Computed values

monoclinic SbInSe2Te (space group Cm); PBE+D3(BJ) (remark: doubtful); density of states within about 0.4 eV of the Fermi level: 0.224 states/eV per atom
rhombohedral BiSbSTe2 (space group R3m), 2D form, 2-layer; PBE+D3(BJ) (remark: doubtful); ionization potential: 4.47 eV
orthorhombic HfZrTi2O8 (space group C222), neutral hafnium on the titanium site, supercell size: 36 atoms, reference: pure elements; WC (remark: doubtful: it includes the strain energy of another functional's geometry); formation energy: -1.27 eV
L11 NiCu (space group R-3m), (10-10) face, 5.0 Å thick film; vdW-DF-C09 (remark: doubtful: it includes the strain energy of another functional's geometry); surface energy: 2.86 J/m²